Simulation summary

[DFT-LDA] monoclinic YTaO4 in P2_1: CBM effective mass = 1.35 m₀
[MS2] monoclinic In2AlPAs2 in Cm, at 8 GPa: CBM effective mass = 0.11 m₀
[DFT-LDA] CdBr2, two-dimensional crystal: CBM effective mass = 0.34 m₀
[PBE+D3(BJ)] trigonal ordered W0.5Mo0.5Se1.25Te0.75 in P3m1, shear strain of +1.2% between the [11-20] and [1-100] directions (remark: doubtful: the gap is so narrow that the bands may be inverted): CBM effective mass = 0.65 m₀
[GGA-PBEsol] K2TaNbO6 in Pm, -1.5% biaxial strain in the (001) plane (remark: doubtful): CBM effective mass = 0.40 m₀
[r2SCAN meta-GGA] ordered Hf0.5Zr0.5Se2, two-dimensional crystal, +3% uniaxial strain along the shortest lattice vector: CBM effective mass = 0.34 m₀
[WC] tetragonal SrAl2TiO6 in P4/mmm: CBM effective mass = 0.87 m₀
[GGA-PBE] orthorhombic ordered LiGa0.5Al0.5O2 in C222_1, (001) plane strained biaxially by +2%: CBM effective mass = 0.45 m₀
[DFT-LDA] spinel Y2CdS4, (001) plane strained biaxially by -3%: CBM effective mass = 0.20 m₀
[MS2] monoclinic AgBi2S3Br in P2_1/m, -2.4% uniaxial strain parallel to [100]: CBM effective mass = 0.34 m₀
[r2SCAN meta-GGA] Li6BiAs in P4/mmm: CBM effective mass = 0.34 m₀
[GGA-PBE] trigonal YScInN3 in P3m1: CBM effective mass = 0.47 m₀
[optB86b-vdW] trigonal Mg2GeO4 in P-3m1: CBM effective mass = 0.38 m₀
[r2SCAN+D3(BJ)] trigonal ZrSnS3Se in P3m1, (0001) plane strained biaxially by +1.5%: CBM effective mass = 0.63 m₀
[r2SCAN meta-GGA] ScAlN2 in Cm, -0.5% biaxial strain in the (010) plane: CBM effective mass = 1.15 m₀
[GGA-PBE] trigonal ordered Ga0.5Al0.5P in P3m1, +1.5% uniaxial strain parallel to [11-20]: CBM effective mass = 0.40 m₀
[r2SCAN meta-GGA] spinel Sn3N4 in Fd-3m: CBM effective mass = 0.12 m₀
[DFT-LDA] Re3S4Cl in P-1, +3% biaxial strain in the (001) plane, other dimensions held (remark: doubtful): CBM effective mass = 1.25 m₀
[rev-vdW-DF2] orthorhombic ScBN2 in Pmm2: CBM effective mass = 0.53 m₀
[GLLB-SC] monoclinic ordered Cd0.2Hg0.2Zn0.6Te in Cm: CBM effective mass = 0.07 m₀
[GGA-PBE] HfZrS2Se2 in Cm, +1.5% uniaxial strain along [001] (remark: doubtful): CBM effective mass = 0.49 m₀
[PBEsol+U] rhombohedral Be2TiGeO6 in R3 (remark: doubtful): CBM effective mass = 3.81 m₀
[PBE+D3] Al3PAs2 in Imm2, -1% uniaxial strain along [010] (remark: doubtful): CBM effective mass = 0.32 m₀
[optB86b-vdW] tetragonal ordered Ba0.5Ca0.5TiO3 in I4mm: CBM effective mass = 0.75 m₀